First-principles data

| compound | system | functional | Cd 5s character of the orbital vacated on vertical ionization [%] | O 2p character of the orbital vacated on vertical ionization [%] | proportion of the orbital vacated on vertical ionisation lying outside the occupied shells of the free atoms [%] | √⟨r²⟩ of the orbital emptied upon vertical ionization [Å] |
|---|---|---|---|---|---|---|
| gaseous Cd(OH) | name: hydroxocadmium | ωB97M-V//ωB97X-D3(BJ) | 68 | 19 | 11 | 1.8 |